When Zr2AuCu (space group Cmmm) is calculated with PBEsol, the incompressibility is 133 GPa.
We ran PBEsol on trigonal Cd4Hg2SeTe5 (space group P3m1) and found that its incompressibility is 42 GPa.
When orthorhombic RuW2Ta3 (space group Cmm2) is calculated with MACE-MPA-0 (machine-learned potential), the incompressibility is 265 GPa.
When tetragonal NiRh2MgC (space group P4/mmm) is calculated with PBEsol, the incompressibility is 215 GPa.
When rhombohedral W2HfC2 (space group R-3m) is calculated with PBEsol, the incompressibility is 310 GPa.
When rhombohedral Cu2MgBa (space group R3m) is calculated with PBEsol, the incompressibility is 36 GPa.
We ran MACE-MPA-0 (machine-learned potential) on tetragonal Al2Co2Ti (space group I4/mmm) (remark: doubtful: it relaxed to a cell whose proportions differ from the given one's by over 8%) and found that its incompressibility is 161 GPa.
We ran PBEsol on rhombohedral MoLiCl6 (space group R-3) and found that its incompressibility is 18 GPa.
When BaAl2S4 (space group I422) is calculated with PET-OMAD-S (machine-learned potential), the incompressibility is 33 GPa.
We ran PET-MAD-S 1.6 (machine-learned potential) on tetragonal Hg2CdZnS4 (space group I-4) and found that its incompressibility is 60 GPa.
We ran HSE06 on orthorhombic Sc3AsS2 (space group Immm) and found that its incompressibility is 102 GPa.
When Ba4CaSc3Sb4 (space group I-42m) is calculated with PBEsol, the incompressibility is 31 GPa.
When TaSiP (space group P4/nmm) is calculated with rev-vdW-DF2, the incompressibility is 177 GPa.
When cubic MgNaSb (space group F-43m) is calculated with BEEF-vdW, the incompressibility is 31 GPa.
We ran rVV10 on trigonal Ir3P3I5Cl (space group P31m) and found that its incompressibility is 44 GPa.
We ran SevenNet-0 (machine-learned potential) on tetragonal ordered Ba0.5Ca0.5Eu2 (space group P4/mmm) and found that its incompressibility is 13 GPa.
We ran PET-OMat-S (machine-learned potential) on orthorhombic TiY3N4 (space group Cmmm) and found that its incompressibility is 172 GPa.
We ran SevenNet-0 (machine-learned potential) on monoclinic PdAg3Ta2 (space group Pm) and found that its incompressibility is 145 GPa.
When trigonal Cu9AuAl2 (space group P-3m1) is calculated with EAM (force field), the incompressibility is 94 GPa.
When WPt2Ni2 (space group C2/m) is calculated with PBEsol, the incompressibility is 286 GPa.
We ran PBEsol on monoclinic SnGeSi4 (space group Cm) and found that its incompressibility is 78 GPa.
When rhombohedral Al3In2AsP4 (space group R3m) is calculated with PET-OMAD-S (machine-learned potential), the incompressibility is 72 GPa.
We ran PET-OMAD-S (machine-learned potential) on rhombohedral Zn2Hg2CdSe5 (space group R3m) and found that its incompressibility is 54 GPa.
When Ta2InAl (space group I-4m2) is calculated with PBEsol, the incompressibility is 158 GPa.
When monoclinic YNa2SbS4 (space group P2/m) is calculated with PBEsol, the incompressibility is 47 GPa.
When LaCuSeTe (space group R-3m) is calculated with SevenNet-l3i5 (machine-learned potential), the incompressibility is 50 GPa.
We ran PBEsol on Sc2TeS (space group R-3m) and found that its incompressibility is 88 GPa.
When rhombohedral Al2La2Se (space group R-3m) is calculated with PET-MAD-S 1.6 (machine-learned potential), the incompressibility is 61 GPa.
We ran PET-OMAD-S (machine-learned potential) on tetragonal Al3AgP2Se2 (space group P-4m2) and found that its incompressibility is 70 GPa.
When rhombohedral Sc4Ca3O9 (space group R3) is calculated with MACE-MPA-0 (machine-learned potential), the incompressibility is 126 GPa.
We ran PBEsol on tetragonal Sn3CuSr (space group I4mm) and found that its incompressibility is 57 GPa.
We ran MEAM (force field) on orthorhombic Ni8CoFeMn2 (space group Fmmm) (remark: not the ground state) and found that its incompressibility is 183 GPa.